DFT-LDA run on monoclinic W5Te8 [C2/m, no. 12] finished: electronic density of states near the Fermi level (within about 0.4 eV) = 0.598 states/eV per atom
DFT-LDA run on tetragonal PdIn5 [P4/mmm, no. 123], -1.5% uniaxial strain along [110] finished: electronic density of states near the Fermi level (within about 0.2 eV) = 0.369 states/eV per atom, energy relative to the unstrained structure = 0.757 meV/atom, uniaxial tensile stress (negative in compression) = -0.760 GPa
LAK run on K2CaBr4 [I4/mmm] finished: theoretical direct band gap = 4.663 eV
LDA (VWN) run on MnIrCoPb [F-43m], on the lattice of MnIrCoGe finished: electronic density of states near the Fermi level (within about 0.2 eV) = 0.497 states/eV per atom, average band velocity magnitude at EF = 3.818 10⁵ m/s, spin polarization near the Fermi level = -5.94 %, largest local spin magnetic moment μ_spin = 3.233 μ_B